First-principles data

With PBEsol+D3, we obtain for Sr3Se2Te (P-3m1) a harmonic average of the effective mass of holes over crystal directions of 0.419 m₀. Calculations on F3 S1 Se2 Y3 (#155) with DFT (r2SCAN) yield a harmonic average of the effective mass of holes over crystal directions of 0.568 m₀, a maximum phonon frequency at Γ (simulation cell) of 364.4 cm^-1 and an E<sub>mix</sub> (ref. YSeF and YSF, both P-6m2) of 6.736 meV per atom. With PBEsol+D3, we obtain for In1 Li1 O2 (#166) (remark: doubtful) a harmonic average of the effective mass of holes over crystal directions of 1.095 m₀. Calculations on Ac2 Br2 S1 Se1 (#115) with DFT (PBEsol) yield a harmonic average of the effective mass of holes over crystal directions of 0.770 m₀, an arithmetic mean of the Voigt and Reuss shear moduli of 15.72 GPa, an E<sub>Hill</sub> of 42.54 GPa, a stiffness matrix element C11 of 68.93 GPa and a stiffness matrix element C12 of 52.47 GPa. With HSE06+D3(BJ), we obtain for Ga2 S2 Se3 (#8) a harmonic average of the effective mass of holes over crystal directions of 0.320 m₀ and a maximum phonon frequency at Γ (simulation cell) of 360.4 cm^-1. With DFT (r2SCAN), we obtain for Li2 Na1 O6 Ta3 (#8) a harmonic average of the effective mass of holes over crystal directions of 0.727 m₀. Calculations on H2 Lu2 Se1 Te1 (#187) (SL with (m, n) = (1, 1)) with WC yield a harmonic average of the effective mass of holes over crystal directions of 0.168 m₀. With MVS, we obtain for ordered CaCu<sub>2</sub>Te<sub>1.5</sub>Se<sub>0.5</sub> (#8) a harmonic average of the effective mass of holes over crystal directions of 0.378 m₀. With DFT (r2SCAN), we obtain for F3 K1 Pb1 (#59) (remark: doubtful) a harmonic average of the effective mass of holes over crystal directions of 2.486 m₀. With SG4, we obtain for AgAlSiO4 (I-4) (remark: doubtful) a harmonic average of the effective mass of holes over crystal directions of 2.894 m₀. Calculations on Na2LaBiTe2S2 (P2/m) with DFT (PBEsol) (remark: doubtful: two programs disagree under PBEsol) yield a harmonic average of the effective mass of holes over crystal directions of 0.497 m₀. With DFT (r2SCAN), we obtain for Bi1 In1 Sr1 (#156) (remark: doubtful: the gap is so narrow that the bands may be inverted) a harmonic average of the effective mass of holes over crystal directions of 0.199 m₀.